First-principles data

formula	space group	system	method	remark	γ_surf [J/m2]
gamma-CuTi-type TiAg	-	(101) surface plane, t_film = 10.8 Å	EAM (force field)	-	1.26
TiNbO4	I41md, No. 109	(110) surface plane, t_film = 4.7 Å	SevenNet-l3i5 (machine-learned potential)	-	0.81
CaLaO4	Cm	(010) surface, 4.0 Å film	DFT-r2SCAN	doubtful: it includes the strain energy of another functional's geometry	0.84
ordered In0.25Al0.75Sb	Cm, No. 8	(010) surface plane, t_film = 11.1 Å	DFT-r2SCAN	-	0.58
TaH2	Fm-3m, No. 225	(111) surface plane, t_film = 10.4 Å	DFT (LDA)	-	1.42
W2Mo	Cmcm	(001) surface, 6.7 Å film	DFT-r2SCAN	-	3.43
MgSc4AgZn2	R-3m, No. 166	(11-20) surface plane, t_film = 11.9 Å	HSEsol	doubtful: it includes the strain energy of another functional's geometry	1.42
Fe2CoNi3	Cmmm, No. 65	(010) surface plane, t_film = 20.9 Å	WC	doubtful: it includes the strain energy of another functional's geometry	2.95
MoCS	Cmc21, No. 36	(010) surface plane, t_film = 20.2 Å	DFT-PBEsol	-	1.11
HfGe	Cmcm	(001) surface, 9.6 Å film	r2SCAN+D3(BJ)+SOC	doubtful: it includes the strain energy of another functional's geometry	1.80
Zr3Mn2Zn	P4/mmm	(110) surface, 9.0 Å film	WC	doubtful: it includes the strain energy of another functional's geometry	2.07
WRh2	I41/amd, No. 141	(101) surface plane, t_film = 7.6 Å	DFT (LDA)	doubtful: it includes the strain energy of another functional's geometry	3.46
ZrTa2Ir2Ga2	R-3m, No. 166	(10-11) surface plane, t_film = 11.1 Å	HISS	doubtful: it includes the strain energy of another functional's geometry	2.63
SrMgZn2	R-3m, No. 166	(11-20) surface plane, t_film = 6.9 Å	DFT-HSE06	doubtful: it includes the strain energy of another functional's geometry	0.70
Ti5TaCo6	Cmmm, No. 65	(010) surface plane, t_film = 12.5 Å	DFT-r2SCAN	doubtful	2.31
CoPd3	R-3m, No. 166	(11-20) surface plane, t_film = 6.7 Å	MEAM (force field)	-	1.87